Calculated properties

| Formula | Symmetry | Theory | Atomic volume [Å3/atom] |
|---|---|---|---|
| CoRh2 | P-3m1 | r2SCAN meta-GGA | 13.0 |
| SrMnF6 | No. 148 | r2SCAN+U | 14.5 |
| Ta5MnFe4 | No. 123 | r2SCAN meta-GGA | 14.3 |
| Ta3Nb6Mo | No. 11 | r2SCAN meta-GGA | 17.8 |
| V4Ru5In | No. 123 | r2SCAN meta-GGA | 14.1 |
| Ca2Cu4Zn3Ga | No. 115 | r2SCAN meta-GGA | 17.3 |
| NaPr(SeO4)2 | No. 2 | r2SCAN meta-GGA | 14.3 |
| RuPtP | No. 216 | r2SCAN meta-GGA | 14.4 |
| W2MnNi9 | No. 123 | r2SCAN meta-GGA | 11.6 |
| CuZn(SeO3)2 | No. 14 | r2SCAN+U | 11.7 |
| VCr6Mn2 | C2/m | r2SCAN meta-GGA | 13.2 |
| Ba2Zn2Sn3 | No. 63 | r2SCAN meta-GGA | 29.4 |
| LaNi2Ge3 | No. 139 | r2SCAN meta-GGA | 17.6 |
| InSn2GeTe4 | No. 10 | r2SCAN+rVV10 | 29.7 |
| Ba2Pd4ZnSb3 | No. 115 | r2SCAN meta-GGA | 23.6 |
| Ba6H8S | No. 148 | r2SCAN meta-GGA | 24.0 |